First-principles data

When Cd on Hf's site in monoclinic HfO2 [P21/c] (net spin 0 μB at charge 0 and 1 μB at charge -1) is calculated with r²SCAN (remark: one charge is never the lowest (negative U); one vibration describes it poorly; such values missed their lab check), the effective vibrational energy ħΩ of the charge 0 state along the 0/-1 configuration coordinate is 68 meV, the S (q = -1, from the q = 0 geometry) is 160 and the effective vibrational energy ħΩ of the charge -1 state along the 0/-1 configuration coordinate is 23 meV.

We ran r²SCAN on Co on Zr's site in monoclinic ZrO2 [P21/c] (net spin 4 μB at charge +1 and 5 μB at charge 0) (remark: the same atoms are lower as another defect; the spin is unsure; such values missed their lab check) and found that its effective vibrational energy ħΩ of the charge +1 state along the +1/0 configuration coordinate is 27 meV, its Franck–Condon relaxation energy in charge state 0 after a vertical transition from charge state +1 is 1.27 eV, its S (q = 0, from the q = +1 geometry) is 36, its effective vibrational energy ħΩ of the charge 0 state along the +1/0 configuration coordinate is 30 meV and its photoluminescence linewidth at 0 K for recombination of a conduction-band electron with the defect in charge state +1 is 0.49 eV.

We ran DD-r2SCAN on the O_i defect in InGaZnO4 [P2/m, No. 10] (ordered-cation model, N↑ − N↓ equivalent to 0 μB at q = +2 and 1 μB at q = +1) (remark: one vibration describes it poorly; such values missed their lab check) and found that its effective vibrational energy ħΩ of the charge +2 state along the +2/+1 configuration coordinate is 43 meV and its effective vibrational energy ħΩ of the charge +1 state along the +2/+1 configuration coordinate is 29 meV.

We ran r²SCAN on Sn on Si's site next to a vacancy of O in α-quartz SiO2 [P3221] (net spin 1 μB at charge +1 and 0 μB at charge 0) (remark: one charge is never the lowest (negative U); one vibration describes it poorly; such values missed their lab check) and found that its effective vibrational energy ħΩ of the charge +1 state along the +1/0 configuration coordinate is 53 meV, its S (q = 0, from the q = +1 geometry) is 52, its effective vibrational energy ħΩ of the charge 0 state along the +1/0 configuration coordinate is 40 meV and its photoluminescence linewidth at 0 K for recombination of a conduction-band electron with the defect in charge state +1 is 0.48 eV.

We ran r²SCAN on the H_i defect in zinc-blende InP [F-43m, No. 216] (spin magnetic moments of 1 and 0 μB in charge states 0 and -1, respectively, metastable in charge state 0) (remark: one charge is never the lowest (negative U); such values missed their lab check) and found that its effective vibrational energy ħΩ of the charge 0 state along the 0/-1 configuration coordinate is 11 meV, its Franck–Condon relaxation energy in charge state -1 after a vertical transition from charge state 0 is 0.63 eV, its S (q = -1, from the q = 0 geometry) is 41 and its effective vibrational energy ħΩ of the charge -1 state along the 0/-1 configuration coordinate is 15 meV.

We ran r²SCAN on the (V_N + V_Si) complex in beta-Si3N4 (N site in a shell of 3 Si, mean radius 1.74 Å, charge states 0 and -1 with net moments of 1 μB and 0 μB respectively, the 0 state being metastable) (remark: such values missed their lab check) and found that its effective vibrational energy ħΩ of the charge 0 state along the 0/-1 configuration coordinate is 68 meV, its Franck–Condon relaxation energy in charge state -1 after a vertical transition from charge state 0 is 0.78 eV, its S (q = -1, from the q = 0 geometry) is 8.5, its effective vibrational energy ħΩ of the charge -1 state along the 0/-1 configuration coordinate is 82 meV and its photoluminescence linewidth at 0 K for recombination of a conduction-band electron with the defect in charge state 0 is 0.65 eV.

When Ag on Ga's site in β-Ga2O3 [C2/m] (on the Ga site with 6 O neighbours at a mean 2.00 Å, net spin 0 μB at charge +2 and 1 μB at charge +1) is calculated with r²SCAN (remark: one charge would lose its carrier to a band; such values missed their lab check), the effective vibrational energy ħΩ of the charge +2 state along the +2/+1 configuration coordinate is 35 meV, the Franck–Condon relaxation energy in charge state +1 after a vertical transition from charge state +2 is 0.73 eV, the S (q = +1, from the q = +2 geometry) is 16, the effective vibrational energy ħΩ of the charge +1 state along the +2/+1 configuration coordinate is 36 meV and the photoluminescence linewidth at 0 K for recombination of a conduction-band electron with the defect in charge state +2 is 0.46 eV.

We ran HSE06 on Y on Hf's site in HfZrO4 [Pc] (net spin 1 μB at charge 0 and 0 μB at charge -1) (remark: the same atoms are lower as another defect; such values missed their lab check) and found that its effective vibrational energy ħΩ of the charge 0 state along the 0/-1 configuration coordinate is 27 meV, its Franck–Condon relaxation energy in charge state -1 after a vertical transition from charge state 0 is 1.36 eV, its S (q = -1, from the q = 0 geometry) is 39, its effective vibrational energy ħΩ of the charge -1 state along the 0/-1 configuration coordinate is 31 meV and its photoluminescence linewidth at 0 K for recombination of a conduction-band electron with the defect in charge state 0 is 0.58 eV.